First-principles data

In<sub>2</sub>Ga<sub>2</sub>AsBi<sub>3</sub> [Pmm2] was studied in r2SCAN (remark: metallic, and in good metals electrons carry most of the heat; the lattice part leaves out scattering by electrons, so may be too high), where its lowest ω<sub>opt</sub>(Γ) (< 0 if imaginary) equals 26.40 cm⁻¹, its average lattice thermal conductivity at 300 K equals 4.203 W/(m·K) and its mean κ<sub>lat</sub> of the monoisotopic crystal at T = 300 K equals 4.213 W/(m·K).

ordered Ga<sub>0.5</sub>Al<sub>0.5</sub>Sb [Pmn2<sub>1</sub>] was studied in LDA (remark: without LO-TO splitting), where its highest Γ-point phonon frequency equals 321 cm⁻¹.

Within HSE06, Na<sub>2</sub>MgSiS<sub>4</sub> [I-42m] is found to have a calculated energy band gap of 4.18 eV.

Mn<sub>2</sub>SnSe<sub>4</sub> (manganese tin selenide) [P2/m] was studied in PBEsol+SOC, where its near-Fermi-level density of states (DOS, window half-width ≈ 0.2 eV) equals 0.169 states/eV per atom, its highest spin magnetic moment among all atomic sites equals 4.131 Bohr magnetons and its maximum absolute local orbital moment equals 0.019 Bohr magnetons.

Within EV93, Cd<sub>2</sub>HgSe<sub>2</sub>Te [Cm] is found to have a directional harmonic mean hole mass ⟨1/m<sub>h</sub>*⟩⁻¹ of 0.180 mₑ.

Within PBEsol, In<sub>2</sub>GaAlP<sub>4</sub> (indium gallium aluminum phosphide) [P-4m2] is found to have a Voigt–Reuss–Hill shear modulus of 39.26 GPa, a VRH Young's modulus of 100.4 GPa, an elastic stiffness constant C<sub>11</sub> of 136.3 GPa, an elastic stiffness constant C<sub>12</sub> of 32.64 GPa and an elastic stiffness constant C<sub>13</sub> of 58.14 GPa.

intermetallic Au<sub>3</sub>Cd<sub>2</sub> [I4/mmm] was studied in r2SCAN, where its ΔE<sub>f</sub> equals -0.17 eV/atom.

intermetallic TiMo<sub>2</sub>Cu [F-43m] was studied in MACE-MPA-0 (machine-learned potential), where its Voigt–Reuss–Hill shear modulus equals 40.93 GPa, its VRH Young's modulus equals 114.3 GPa, its elastic stiffness constant C<sub>11</sub> equals 201.2 GPa, its elastic stiffness constant C<sub>12</sub> equals 174.3 GPa, its elastic stiffness constant C<sub>44</sub> equals 82.40 GPa and its Poisson's ratio (Hill) equals 0.396.

Within PET-OMAD-S (machine-learned potential), ordered W<sub>0.75</sub>Mo<sub>1.25</sub>Ta [Imm2] is found to have a compression modulus of 242 GPa.

Within PBEsol, intermetallic Ag<sub>3</sub>CuPd<sub>2</sub>Sn<sub>2</sub> [Amm2] is found to have a ΔE<sub>f</sub> of -0.18 eV/atom.

ordered ScMg<sub>0.5</sub>Zn<sub>0.5</sub> [P4/mmm] was studied in HSE06 (remark: doubtful: it includes the strain energy of another functional's geometry), where its ΔE<sub>f</sub> equals -0.22 eV/atom.

intermetallic NbAuAl [P-6m2] was studied in HISS, where its calculated energy band gap equals 0.00 eV.

Within LDA, zinc-blende BeSe (+1.6% biaxial strain in the (110) plane, other dimensions held) is found to have a strain energy of 5.023 meV per atom and a mean in-plane stress σ<sub>∥</sub> (positive = tensile) of 3.153 GPa.

Within PBEsol, In<sub>3</sub>S<sub>2</sub> (indium sulfide) [R-3m] (on the lattice of Sc3S2) (remark: without LO-TO splitting) is found to have a highest Γ-point phonon frequency of 234 cm⁻¹.

intermetallic IrTiCu<sub>6</sub> [P4/mmm] was studied in r2SCAN, where its ΔE<sub>f</sub> equals 0.08 eV/atom.

MgBe<sub>2</sub>ZnS<sub>4</sub> (magnesium beryllium zinc sulfide) [P-42m] (-1% biaxial strain in the (001) plane) was studied in GW (G0W0@HSE06), where its calculated lowest direct band-gap energy E<sub>dir</sub> equals 4.857 eV.

Within r2SCAN, intermetallic AuPt<sub>2</sub>Zn [I-4m2] is found to have a density of 17.54 g/cc, an avg. NN distance r<sub>NN</sub> of 2.774 angstrom, a unit-cell edge length a of 4.020 angstrom, a c lattice constant of 7.647 angstrom and a ⟨d<sub>NN</sub>⟩ (Pt site, 12-fold coordination) of 2.797 angstrom.

Within MACE-MPA-0 (machine-learned potential), CoZnSi (cobalt zinc silicide) [P2<sub>1</sub>/m] (on the lattice of CoAlSi) is found to have a lowest ω<sub>opt</sub>(Γ) (< 0 if imaginary) of 103.5 cm⁻¹.

Within PBEsol, LaFCl<sub>2</sub> [C2/c] is found to have a calculated energy band gap of 4.32 eV.

Within PBEsol, Na2Hf2O5 [C2/m] is found to have a ΔE<sub>f</sub> of -2.77 eV/atom.

Within PET-OMAD-S (machine-learned potential), TlAu<sub>2</sub>Sb (thallium gold antimonide) [R-3m] is found to have a volume per atom of 23.3 Å^3/atom.

Ag<sub>2</sub>AlBTeSe<sub>3</sub> [P1] was studied in PET-OMAD-S (machine-learned potential), where its compression modulus equals 54 GPa.

Within PBEsol, intermetallic VRuAuZn [F-43m] is found to have a near-Fermi-level density of states (DOS, window half-width ≈ 0.2 eV) of 1.129 states/eV per atom, an avg. Fermi velocity v<sub>F</sub> of 2.340 10⁵ m/s, an electron spin polarization in an energy window around E<sub>F</sub> of 36.61 % and a highest spin magnetic moment among all atomic sites of 1.156 Bohr magnetons.

YAlTe<sub>2</sub> (yttrium aluminum telluride) [Pm] was studied in PBEsol, where its ΔE<sub>f</sub> equals -0.97 eV/atom.